DFT results

At the hybrid DFT (HSE06) level, Ba4 La1 N4 Nd3 (No. 107) shows a theoretical band-gap energy of 0.00 eV.
According to DFT (PBEsol), Sr6SSe3Te2 (C2/m) (on the lattice of Ba6SSe3Te2) has a theoretical band-gap energy of 2.06 eV.
According to WC, ordered Cd₀.₅Zn₀.₅Se₀.₇₅Te₀.₂₅ (No. 160) has a theoretical band-gap energy of 0.30 eV.
At the r2SCAN+rVV10 level, As1 Hg1 I1 Sr1 (No. 166) shows a theoretical band-gap energy of 0.00 eV.
According to HISS, ordered In₀.₅Ga₀.₅S₀.₇₅Se₀.₂₅ (No. 8) (+2% (100) biaxial strain) has a theoretical band-gap energy of 1.79 eV.
According to hybrid DFT (HSE06), Mg3Te2S (Cc) (at 1 GPa) has a theoretical band-gap energy of 3.26 eV.
According to hybrid DFT (HSE06), NaPbTlBr6 (P312) has a theoretical band-gap energy of 1.98 eV.
According to DFT (LDA), NbMoSe3Te (P3m1) has a theoretical band-gap energy of 0.00 eV.